DFT results

r2SCAN meta-GGA run on Au2GaGe (R3m, #160) finished: color coordinate L* = 92, CIELAB red-green coordinate a* = 0.00, color parameter b* = 3, C*_ab = 3
r2SCAN meta-GGA run on YAu2Ga2 (I4/mmm, #139) finished: Y 4d orbital occupancy per atom = 1.9, occupied Y 4d band center relative to the Fermi level = -2.65 eV, Au 5d orbital occupancy per atom = 9.5, occupied Au 5d band center relative to the Fermi level = -5.32 eV, Ga 4s orbital occupancy per atom = 1.2, occupied Ga 4s band center relative to the Fermi level = -6.65 eV
r²SCAN+rVV10 run on KTlB2Br8 (R-3, #148) finished: potassium electric field gradient (V_zz) = -0.185 ×10²¹ V/m², η_Q(K) = 0.00, unsigned quadrupole coupling constant (QCC) of K = 0.270 MHz, highest nuclear quadrupole resonance frequency of potassium = 0.135 MHz, thallium electric field gradient (V_zz) = -5.78 ×10²¹ V/m², η_Q(Tl) = 0.00
r2SCAN meta-GGA run on CaZn11Al (C2/m) finished: Ca 3d projected DOS at the Fermi level (states/eV per Ca atom) = 0.43, Zn 3d projected DOS at the Fermi level (states/eV per Zn atom) = 0.006, Al 3p projected DOS at the Fermi level (states/eV per Al atom) = 0.24
r2SCAN meta-GGA run on Sr4Mg6F19 (I23, #197) finished: interband contribution to ε_2 at 0.5 eV = 0.35, interband contribution to ε_2 at 0.75 eV = 0.92, interband contribution to ε_2 at 1 eV = 0.52, interband contribution to ε_2 at 1.25 eV = 0.30, interband contribution to ε_2 at 1.5 eV = 0.47, interband contribution to ε_2 at 2 eV = 0.27
r²SCAN+rVV10 run on La6AuAs5 (C2/m, #12) finished: wavelength of the dip in reflectivity = 470 nm, reflectance at the dip = 31 %
r2SCAN meta-GGA run on RhIr2Cu (C2/m, #12), 193Ir Mössbauer spectrum finished: isomeric shift of iridium referred to Ir metal = 0.49 mm/s
r²SCAN+rVV10 run on NaTlYCl5 (C2/c) finished: mean atomic volume = 29.6 Å³/atom
r2SCAN meta-GGA run on La3Co4Zn2 (C2/m, #12) finished: elastic stiffness C46 = 2.7 GPa
r2SCAN meta-GGA run on AlAs3O9 (Cc, #9) finished: conduction-band effective mass = 0.54 m_e
r2SCAN meta-GGA run on Sc4ZnGa3 (Pmm2, #25) finished: average QTAIM charge of Sc = 1.44 e, average QTAIM charge of Zn = -1.36 e, average QTAIM charge of Ga = -1.47 e
r²SCAN+rVV10 run on SrBiSe3 (C2/m, #12) finished: mean atomic volume = 32.0 Å³/atom
r2SCAN meta-GGA run on ZnInCrS4 (Imma, #74) finished: calculated band-gap energy = 1.55 eV
r2SCAN meta-GGA run on Zr9Ni2P4 (P4/mbm, #127) finished: elastic stiffness C11 = 262 GPa, elastic stiffness C12 = 73.2 GPa, elastic stiffness C13 = 107 GPa, elastic stiffness C33 = 214 GPa, elastic stiffness C44 = 99.2 GPa, elastic stiffness C66 = 74.6 GPa
r²SCAN+rVV10 run on KAuBr2 (R-3m, #166) finished: energy spacing of the two uppermost valence bands = 0.00 eV
r²SCAN+rVV10 run on La2ZnSb (Amm2, #38) finished: avg. Bader vol. (La) = 27.1 Å^3, avg. Bader vol. (Zn) = 26.8 Å^3, avg. Bader vol. (Sb) = 36.8 Å^3
r2SCAN meta-GGA run on Mg7Ga5Sn (Imm2, #44) finished: intensity reflection coefficient at 450 nm = 82 %, intensity reflection coefficient at 550 nm = 83 %, intensity reflection coefficient at 633 nm = 84 %, intensity reflection coefficient at 650 nm = 84 %
r2SCAN meta-GGA run on SrMgAl (Imma) finished: strontium electric field gradient (V_zz) = 1.45 ×10²¹ V/m², η_Q(Sr) = 0.94, unsigned quadrupole coupling constant (QCC) of Sr = 10.7 MHz, highest nuclear quadrupole resonance frequency of strontium = 1.64 MHz, magnesium electric field gradient (V_zz) = 0.24 ×10²¹ V/m², η_Q(Mg) = 0.51
r²SCAN+rVV10 run on Ba2GaSnN (P2_1/m, #11) finished: avg. Bader vol. (Ba) = 29.1 Å^3, avg. Bader vol. (Ga) = 21.6 Å^3, avg. Bader vol. (Sn) = 45.6 Å^3, avg. Bader vol. (N) = 19.7 Å^3
r2SCAN meta-GGA run on K2SbF5 (P2_1/c, #14), 121Sb Mössbauer spectrum finished: isomer shift (IS) at the Sb site relative to InSb = -4.89 mm/s, e²qQ for Sb = 13.11 mm/s, antimony electric field gradient (V_zz) = -29.9 ×10²¹ V/m², η_Q(Sb) = 0.11
r2SCAN meta-GGA run on Ca2Pt7GaSi3 (I-4m2, #119) finished: Pt 5d orbital occupancy per atom = 9.1, occupied Pt 5d band center relative to the Fermi level = -3.82 eV, Ga 4s orbital occupancy per atom = 1.3, occupied Ga 4s band center relative to the Fermi level = -6.85 eV, Ga 4p orbital occupancy per atom = 2.2, occupied Ga 4p band center relative to the Fermi level = -4.71 eV
r2SCAN meta-GGA run on TiFeAl2 (F-43m, #216) finished: interband contribution to ε_2 at 3 eV = 19, interband contribution to ε_2 at 5 eV = 11
r2SCAN meta-GGA run on Nb4SiB (P4/mcc, #124) finished: niobium electric field gradient (V_zz) = 2.65 ×10²¹ V/m², η_Q(Nb) = 0.81, unsigned quadrupole coupling constant (QCC) of Nb = 20.5 MHz, highest nuclear quadrupole resonance frequency of niobium = 3.22 MHz, silicon electric field gradient (V_zz) = 4.17 ×10²¹ V/m², η_Q(Si) = 0.00
r²SCAN+U+rVV10 run on Na2Fe2Cl7 (P2_1, #4) finished: electron DOS mass m_de = 15 m_e, effective density of states in the conduction band at 300 K = 1.5e+21 cm^-3, separation between the lowest conduction band and the next one of the same spin = 0.00 eV, energy distance to the bottom of the conduction band of opposite spin = 2.01 eV, hole DOS effective mass = 21 m_e, VB effective density of states at 300 K = 2.3e+21 cm^-3